Pt<sub>3</sub>In<sub>2</sub> [P6<sub>3</sub>/mmc], (10-10) facet, top layer a half layer of In, then 4 Pt by r²SCAN -> electron work function 4.82 eV
TaNbSi<sub>2</sub>As<sub>2</sub> [P4mm], (101) facet, top layer a half layer of As, then Si by r²SCAN -> electron work function 4.82 eV
LuSn<sub>2</sub> [Cmcm], (010) facet, top layer 2 Sn, then Lu by r²SCAN -> electron work function 4.65 eV
(001)-oriented orthorhombic PrCo2In surface [Pmma], top layer In, then Pr by r²SCAN -> electron work function 3.54 eV
YBi<sub>2</sub>Cu<sub>2</sub>O<sub>4</sub>Se<sub>2</sub> [I4/mmm], (101) facet, top layer O, then Bi by r²SCAN -> electron work function 4.91 eV
V<sub>4</sub>Co<sub>5</sub>Sb<sub>5</sub> [I-4], (312) facet, top layer Co, then CoSb by r²SCAN -> electron work function 4.45 eV
MgTi<sub>5</sub>O<sub>10</sub> [P2<sub>1</sub>/m], (101) facet, top layer 4 O, then MgTiO<sub>2</sub> by r²SCAN -> electron work function 3.37 eV
WFe4Pt [F-43m], (110) surface, ending in WFe2Pt over 2 Fe by r²SCAN -> electron work function 4.52 eV
Hg4CdTeSe4 [I-4m2], (101) surface, ending in Hg over Se and Hg by r2SCAN+rVV10 -> electron work function 4.58 eV
ZnNi<sub>4</sub>O<sub>8</sub> [R-3m], (10-11) facet, top layer O, then O and ZnNi<sub>2</sub> by r²SCAN -> electron work function 6.71 eV
Ir<sub>2</sub>Al<sub>5</sub> [P6<sub>3</sub>/mmc], (10-11) facet, top layer Al, then 2 Ir by r²SCAN -> electron work function 4.49 eV
ZrRu<sub>6</sub>P<sub>4</sub> [P-6m2], (0001) facet, top layer Ru<sub>3</sub>P<sub>3</sub>, then ZrRu<sub>3</sub>P by r²SCAN -> electron work function 4.83 eV
L21 Au<sub>2</sub>MnAl, (100) facet, top layer 2 Au, then MnAl by r²SCAN -> electron work function 4.77 eV
ordered Zr<sub>0.75</sub>Ti<sub>0.25</sub>Zn<sub>2</sub> [R3m], (10-11) facet, top layer Zn, then Zr, 3 Zn and Ti by r²SCAN -> electron work function 3.99 eV
Heusler DyPd2Sn(111) surface, terminated by half a layer of Sn over Pd by r²SCAN -> electron work function 4.50 eV
Mg<sub>2</sub>Pd<sub>4</sub>Ga<sub>3</sub> [C2/m], (113) facet, top layer Mg<sub>2</sub>Pd<sub>4</sub>Ga<sub>3</sub>, then Mg<sub>2</sub>Pd<sub>4</sub>Ga<sub>3</sub> by r²SCAN -> electron work function 4.38 eV
CaCu2GaF8 [C2/m], (11-1) surface, ending in half a plane of Ca over F by r²SCAN -> electron work function 5.14 eV
ScNiSn [P-62m], (11-21) facet, top layer Ni, then Sn by r²SCAN -> electron work function 4.37 eV
NiCu2Zn5 [I4/mmm], (101) surface, ending in half a plane of Zn over Zn and Cu by r²SCAN -> electron work function 4.31 eV
rutile TaO<sub>2</sub> [P4<sub>2</sub>/mnm], (110) facet, top layer O, then Ta<sub>2</sub>O<sub>2</sub> by r²SCAN -> electron work function 3.68 eV
BaRh<sub>2</sub>GaGe [I4mm], (101) facet, top layer Ge, then Rh by r²SCAN -> electron work function 4.27 eV
La<sub>2</sub>Al<sub>2</sub>I [P6<sub>3</sub>/mmc], (0001) facet, top layer a half layer of I, then La by r2SCAN+rVV10 -> electron work function 3.35 eV
Ba<sub>8</sub>Pt<sub>3</sub>P [R-3m], (01-15) facet, top layer 2 Ba, then PtP by r2SCAN+rVV10 -> electron work function 2.39 eV
HoMgSn [I4/mmm], (110) facet, top layer HoSn, then Mg by r²SCAN -> electron work function 4.19 eV